DFT results

With PBEsol, we obtain for the (010) surface of HfNb2MoC4 (#12) (slab thickness = 7.9 Å) a work function of 3.85 eV.